Calculated properties

DFT-r2SCAN predicts that Ir₂GaAs (P6̄m2, no. 187) (remark: doubtful: it includes the strain energy of another functional's geometry) has an energy of formation of -0.26 eV per atom. RPBE gives a 2D sheet of ZrSnSe₄ (biaxial in-plane strain ε = +1%) a work function of 5.78 eV. DFT (LDA) predicts that NiClI (R3m, no. 160) (at 2 GPa) (remark: without LO-TO splitting) has a top optical phonon of 241 cm⁻¹. GFN1-xTB (tight binding) gives TiMoS₂Se₂ (P3m1, no. 156) (under uniaxial strain of -1.5% in the [11̄00] direction) (remark: doubtful: it relaxed to a cell whose proportions differ from the given one's by over 8%) a volume of 18.4 Å³ per atom. DFT (LDA) gives BC8 elemental silicon ((001) plane strained biaxially by +3%) an energy relative to the unstrained cell of 18.84 meV/atom and a mean in-plane stress, positive in tension of 5.693 GPa. HSE06@PBE gives Li3AgCl3Br (I4mm) (-2% uniaxial strain along [110]) a calculated smallest direct gap of 4.794 eV. DFT-PBE gives Al₄N₃F₃ (C2, no. 5) ((001) plane strained biaxially by -2%) a calculated smallest direct gap of 3.197 eV. PW91 predicts that NiMn (R3̄m, no. 166) (remark: doubtful) has a calculated band gap of 0.00 eV. Experiment gives NiMn (L1_0, P4/mmm) a band gap of 0 eV (a metal, no gap). DFT-PBEsol predicts that MgCdZn₂O₄ (P3m1, no. 156) (under uniaxial strain of +0.75% in the [112̄0] direction) has a mean electron mass of 0.14 electron masses. MACE-MPA-0 (machine-learned potential) gives Ta₄GeC₃ (P4̄3m, no. 215) a volume of 16.3 Å³ per atom. DFT-PBE predicts that V₆Cu₂CO (P4/mmm, no. 123) ((001) plane strained biaxially by -1.5%) has a strain normal to the (001) plane of 1.122 %. PET-MAD-S 1.6 (machine-learned potential) predicts that Na₂AgSn (P6₃/mmc, no. 194) has a volume of 25.7 Å³ per atom.